Calculated properties

| compound | symmetry | method | result |
|---|---|---|---|
| LuZr3 intermetallic | P4/mmm, tetragonal | PET-OMat-S (machine-learned potential) | polycrystalline shear modulus in the Voigt-Reuss-Hill approximation 23.51 GPa; VRH-averaged elastic modulus E 63.23 GPa; single-crystal elastic constant C11 109.4 GPa; single-crystal elastic constant C12 38.37 GPa; single-crystal elastic constant C13 59.09 GPa; single-crystal elastic constant C33 80.88 GPa |
| IrGaAl2 intermetallic | Cmcm, orthorhombic | DFT (r2SCAN) | cell volume per atom 15 A^3/atom |